r²SCAN gives orthorhombic CuFeIrS4 (copper iron iridium sulfide) in Imma a magnetic moment of 0.00 μB per atom.